Calculated properties

## InBi [P4/nmm], r2SCAN structure
LAK results
remark: without dispersion, so weakly bound layers or chains may lie too far apart
ballistic conductance per area (across the (001) plane): 0.152 ×10¹⁵ S/m²
ballistic conductance per area (across the (100) plane): 0.194 ×10¹⁵ S/m²
ballistic conductance per area (across the (110) plane): 0.207 ×10¹⁵ S/m²
ballistic conductance per area (across the (101) plane): 0.186 ×10¹⁵ S/m²
ballistic conductance per area (across the (111) plane): 0.204 ×10¹⁵ S/m²

## HfAuGa [P-6m2, no. 187], geometry optimized at the r²SCAN level
DFT-r2SCAN results
ballistic conductance per area (across the (0001) plane): 0.199 ×10¹⁵ S/m²
ballistic conductance per area (across the (10-10) plane): 0.188 ×10¹⁵ S/m²
ballistic conductance per area (across the (11-20) plane): 0.190 ×10¹⁵ S/m²
ballistic conductance per area (across the (10-11) plane): 0.198 ×10¹⁵ S/m²

## Y3Tl5 [Cmcm, no. 63], after r2SCAN structural relaxation, unit cell with b < a < c
LAK results
ballistic conductance per area (across the (001) plane): 0.328 ×10¹⁵ S/m²
ballistic conductance per area (across the (100) plane): 0.329 ×10¹⁵ S/m²
ballistic conductance per area (across the (010) plane): 0.300 ×10¹⁵ S/m²
ballistic conductance per area (across the (110) plane): 0.315 ×10¹⁵ S/m²
ballistic conductance per area (across the (101) plane): 0.316 ×10¹⁵ S/m²
ballistic conductance per area (across the (011) plane): 0.318 ×10¹⁵ S/m²

## MgCo6Ge6 [P6/mmm, no. 191], geometry optimized at the r²SCAN level
r2SCAN with spin–orbit coupling results
ballistic conductance per area (across the (0001) plane): 0.786 ×10¹⁵ S/m²
ballistic conductance per area (across the (10-10) plane): 0.189 ×10¹⁵ S/m²
ballistic conductance per area (across the (11-20) plane): 0.193 ×10¹⁵ S/m²
ballistic conductance per area (across the (10-11) plane): 0.438 ×10¹⁵ S/m²

## CrB-type YSi [Cmcm]
DFT-HSE06 results
remark: not checked against measurements
ballistic conductance per area (across the (111) plane): 0.520 ×10¹⁵ S/m²
ballistic conductance per area (mean over all planes): 0.423 ×10¹⁵ S/m²

## L21 LuAu2In, geometry optimized at the r²SCAN level
DFT-r2SCAN results
ballistic conductance per area (across the (001) plane): 0.670 ×10¹⁵ S/m²
ballistic conductance per area (across the (110) plane): 0.677 ×10¹⁵ S/m²
ballistic conductance per area (across the (111) plane): 0.716 ×10¹⁵ S/m²

## RhTe2 [Pa-3], r2SCAN structure
r2SCAN with spin–orbit coupling results
ballistic conductance per area (across the (001) plane): 0.482 ×10¹⁵ S/m²
ballistic conductance per area (across the (110) plane): 0.488 ×10¹⁵ S/m²
ballistic conductance per area (across the (111) plane): 0.476 ×10¹⁵ S/m²

## ZrSi2-type LuGe2, r2SCAN-relaxed structure, c < a < b
DFT-HSE06 results
ballistic conductance per area (across the (111) plane): 0.634 ×10¹⁵ S/m²

## BaPtCd2 [Cmcm], r2SCAN structure, axes a < c < b
LAK results
ballistic conductance per area (across the (001) plane): 0.372 ×10¹⁵ S/m²
ballistic conductance per area (across the (100) plane): 0.449 ×10¹⁵ S/m²
ballistic conductance per area (across the (010) plane): 0.267 ×10¹⁵ S/m²
ballistic conductance per area (across the (110) plane): 0.434 ×10¹⁵ S/m²
ballistic conductance per area (across the (101) plane): 0.439 ×10¹⁵ S/m²
ballistic conductance per area (across the (011) plane): 0.356 ×10¹⁵ S/m²

## LuNiAl [P-62m, no. 189], geometry optimized at the r²SCAN level
LAK results
ballistic conductance per area (across the (0001) plane): 0.808 ×10¹⁵ S/m²
ballistic conductance per area (across the (10-10) plane): 0.457 ×10¹⁵ S/m²
ballistic conductance per area (across the (11-20) plane): 0.467 ×10¹⁵ S/m²
ballistic conductance per area (across the (10-11) plane): 0.792 ×10¹⁵ S/m²

## LaNi2B2C [I4/mmm, no. 139], geometry optimized at the r²SCAN level
DFT-r2SCAN results
ballistic conductance per area (across the (001) plane): 0.434 ×10¹⁵ S/m²
ballistic conductance per area (across the (100) plane): 0.677 ×10¹⁵ S/m²
ballistic conductance per area (across the (110) plane): 0.664 ×10¹⁵ S/m²
ballistic conductance per area (across the (101) plane): 0.655 ×10¹⁵ S/m²
ballistic conductance per area (across the (111) plane): 0.655 ×10¹⁵ S/m²

## YRu2Si2 [I4/mmm, no. 139]
TASK results
remark: not checked against measurements
ballistic conductance per area (across the (001) plane): 0.658 ×10¹⁵ S/m²
ballistic conductance per area (across the (100) plane): 0.508 ×10¹⁵ S/m²
ballistic conductance per area (across the (110) plane): 0.486 ×10¹⁵ S/m²
ballistic conductance per area (across the (101) plane): 0.539 ×10¹⁵ S/m²
ballistic conductance per area (across the (111) plane): 0.491 ×10¹⁵ S/m²
ballistic conductance per area (mean over all planes): 0.556 ×10¹⁵ S/m²

## CsCl-type LuIr, geometry optimized at the r²SCAN level
DFT-PBEsol results
ballistic conductance per area (across the (001) plane): 0.351 ×10¹⁵ S/m²
ballistic conductance per area (across the (110) plane): 0.405 ×10¹⁵ S/m²
ballistic conductance per area (across the (111) plane): 0.432 ×10¹⁵ S/m²

## YNiAl3 [Pnma, no. 62], after r2SCAN structural relaxation, unit cell with b < a < c
DFT-HSE06 results
ballistic conductance per area (across the (111) plane): 0.522 ×10¹⁵ S/m²

## Ca3Tl5 [Cmcm, no. 63], after r2SCAN structural relaxation, unit cell with b < a < c
DFT-PBEsol results
ballistic conductance per area (across the (111) plane): 0.296 ×10¹⁵ S/m²

## SrCu [P63/mmc], r2SCAN structure
DFT-r2SCAN results
remark: without dispersion, so weakly bound layers or chains may lie too far apart
ballistic conductance per area (across the (0001) plane): 0.337 ×10¹⁵ S/m²
ballistic conductance per area (across the (10-10) plane): 0.366 ×10¹⁵ S/m²
ballistic conductance per area (across the (11-20) plane): 0.363 ×10¹⁵ S/m²
ballistic conductance per area (across the (10-11) plane): 0.373 ×10¹⁵ S/m²

## CaZn5 [P6/mmm]
DFT-r2SCAN results
remark: not checked against measurements
ballistic conductance per area (across the (0001) plane): 0.571 ×10¹⁵ S/m²
ballistic conductance per area (across the (10-10) plane): 0.560 ×10¹⁵ S/m²
ballistic conductance per area (across the (11-20) plane): 0.589 ×10¹⁵ S/m²
ballistic conductance per area (across the (10-11) plane): 0.655 ×10¹⁵ S/m²
ballistic conductance per area (mean over all planes): 0.625 ×10¹⁵ S/m²

## YNiIn2 [Cmcm, no. 63], DFT-r2SCAN optimised structure, a_0 < c_0 < b_0
r2SCAN with spin–orbit coupling results
ballistic conductance per area (across the (111) plane): 0.430 ×10¹⁵ S/m²

## Ba3Pb5 [Cmcm, no. 63], after r2SCAN structural relaxation, unit cell with b < a < c
DFT-PBEsol results
ballistic conductance per area (across the (001) plane): 0.196 ×10¹⁵ S/m²
ballistic conductance per area (across the (100) plane): 0.173 ×10¹⁵ S/m²
ballistic conductance per area (across the (010) plane): 0.205 ×10¹⁵ S/m²
ballistic conductance per area (across the (110) plane): 0.200 ×10¹⁵ S/m²
ballistic conductance per area (across the (101) plane): 0.181 ×10¹⁵ S/m²
ballistic conductance per area (across the (011) plane): 0.206 ×10¹⁵ S/m²

## LuPdAl [P-62m]
TASK results
remark: not checked against measurements; the lattice has imaginary phonons at 295 K in one or more functionals
ballistic conductance per area (across the (0001) plane): 0.756 ×10¹⁵ S/m²
ballistic conductance per area (across the (10-10) plane): 0.463 ×10¹⁵ S/m²
ballistic conductance per area (across the (11-20) plane): 0.472 ×10¹⁵ S/m²
ballistic conductance per area (across the (10-11) plane): 0.759 ×10¹⁵ S/m²
ballistic conductance per area (mean over all planes): 0.631 ×10¹⁵ S/m²

## ZrSi2-type HfGe2, r2SCAN-relaxed structure, c < a < b
r2SCAN with spin–orbit coupling results
ballistic conductance per area (across the (111) plane): 0.357 ×10¹⁵ S/m²

## ScAuGe [P63mc], r2SCAN structure
LAK results
ballistic conductance per area (across the (0001) plane): 0.0468 ×10¹⁵ S/m²
ballistic conductance per area (across the (10-10) plane): 0.0511 ×10¹⁵ S/m²
ballistic conductance per area (across the (11-20) plane): 0.0505 ×10¹⁵ S/m²
ballistic conductance per area (across the (10-11) plane): 0.0511 ×10¹⁵ S/m²

## Sc3P [Pnma, no. 62], r2SCAN-relaxed structure, c < a < b
DFT-PBEsol results
ballistic conductance per area (across the (001) plane): 0.144 ×10¹⁵ S/m²
ballistic conductance per area (across the (100) plane): 0.169 ×10¹⁵ S/m²
ballistic conductance per area (across the (010) plane): 0.158 ×10¹⁵ S/m²
ballistic conductance per area (across the (110) plane): 0.164 ×10¹⁵ S/m²
ballistic conductance per area (across the (101) plane): 0.157 ×10¹⁵ S/m²
ballistic conductance per area (across the (011) plane): 0.152 ×10¹⁵ S/m²

## TaH2 [Fm-3m, no. 225], geometry optimized at the r²SCAN level
DFT-r2SCAN results
ballistic conductance per area (across the (001) plane): 1.05 ×10¹⁵ S/m²
ballistic conductance per area (across the (110) plane): 1.01 ×10¹⁵ S/m²
ballistic conductance per area (across the (111) plane): 1.02 ×10¹⁵ S/m²

## V2AlC MAX phase [P6_3/mmc, no. 194], geometry optimized at the r²SCAN level
DFT-r2SCAN results
ballistic conductance per area (across the (0001) plane): 0.332 ×10¹⁵ S/m²
ballistic conductance per area (across the (10-10) plane): 0.758 ×10¹⁵ S/m²
ballistic conductance per area (across the (11-20) plane): 0.757 ×10¹⁵ S/m²
ballistic conductance per area (across the (10-11) plane): 0.749 ×10¹⁵ S/m²

## MoIr3 [P63/mmc]
r2SCAN with spin–orbit coupling results
remark: not checked against measurements
ballistic conductance per area (across the (0001) plane): 0.733 ×10¹⁵ S/m²
ballistic conductance per area (across the (10-10) plane): 0.717 ×10¹⁵ S/m²
ballistic conductance per area (across the (11-20) plane): 0.709 ×10¹⁵ S/m²
ballistic conductance per area (across the (10-11) plane): 0.806 ×10¹⁵ S/m²
ballistic conductance per area (mean over all planes): 0.765 ×10¹⁵ S/m²

## α-MoSi2 [I4/mmm, no. 139], geometry optimized at the r²SCAN level
DFT-PBEsol results
ballistic conductance per area (across the (001) plane): 0.139 ×10¹⁵ S/m²
ballistic conductance per area (across the (100) plane): 0.117 ×10¹⁵ S/m²
ballistic conductance per area (across the (110) plane): 0.121 ×10¹⁵ S/m²
ballistic conductance per area (across the (101) plane): 0.139 ×10¹⁵ S/m²
ballistic conductance per area (across the (111) plane): 0.133 ×10¹⁵ S/m²

## LuNiSn [Pnma], r2SCAN structure, axes b < a < c
LAK results
ballistic conductance per area (across the (111) plane): 0.481 ×10¹⁵ S/m²

## YPd2Ga [Pnma, no. 62], r2SCAN-relaxed structure, c < b < a
DFT-PBEsol results
ballistic conductance per area (across the (111) plane): 0.445 ×10¹⁵ S/m²

## Rh5B4 [P6_3/mmc, no. 194], geometry optimized at the r²SCAN level
DFT-r2SCAN results
ballistic conductance per area (across the (0001) plane): 0.478 ×10¹⁵ S/m²
ballistic conductance per area (across the (10-10) plane): 0.453 ×10¹⁵ S/m²
ballistic conductance per area (across the (11-20) plane): 0.460 ×10¹⁵ S/m²
ballistic conductance per area (across the (10-11) plane): 0.456 ×10¹⁵ S/m²

## La3In4Ge [I4/mcm, no. 140], geometry optimized at the r²SCAN level
DFT-PBEsol results
ballistic conductance per area (across the (001) plane): 0.235 ×10¹⁵ S/m²
ballistic conductance per area (across the (100) plane): 0.252 ×10¹⁵ S/m²
ballistic conductance per area (across the (110) plane): 0.250 ×10¹⁵ S/m²
ballistic conductance per area (across the (101) plane): 0.249 ×10¹⁵ S/m²
ballistic conductance per area (across the (111) plane): 0.246 ×10¹⁵ S/m²

## CaPb3 [Pm-3m, no. 221], geometry optimized at the r²SCAN level
LAK results
remark: the lattice has imaginary phonons at 295 K in one or more functionals
ballistic conductance per area (across the (001) plane): 0.287 ×10¹⁵ S/m²
ballistic conductance per area (across the (110) plane): 0.310 ×10¹⁵ S/m²
ballistic conductance per area (across the (111) plane): 0.316 ×10¹⁵ S/m²